With rMS-RPBEl, we obtain for In3Pt2 in P-3m1 an electronic DOS in a window of about ±0.4 eV centered on the Fermi energy of 0.252 states/eV per atom.
Calculations on the point defect Va_O⁰ (2-fold site) in Hf2BiNaO6 in R3 (40-atom cell, from the pure elements) with r2SCAN+rVV10 yield a defect formation energy of 5.6 eV.